Computed values

Calculations on TaMn2B4 (Immm) with DFT (r2SCAN) yield a bulk modulus K of 263 GPa.
With DFT (r2SCAN), we obtain for Mo3Nd2O12 (C2/c, #15) a bulk modulus K of 65 GPa.
Calculations on Ga3Sr2 (Cmcm, #63) with DFT (r2SCAN) yield a bulk modulus K of 39 GPa.
Calculations on Lu4O9Sr3 (R-3, #148) with r2SCAN+rVV10 yield a bulk modulus K of 130 GPa.
With DFT (r2SCAN), we obtain for Cu2La (P6/mmm, #191) a bulk modulus K of 72 GPa.
Calculations on ReTi2W (Fm-3m, #225) with DFT (r2SCAN) yield a bulk modulus K of 219 GPa.
With DFT (r2SCAN), we obtain for Hf5Sb9 (P4/n, #85) a bulk modulus K of 92 GPa.
With DFT (r2SCAN), we obtain for OsY2 (Pnma, #62) a bulk modulus K of 86 GPa.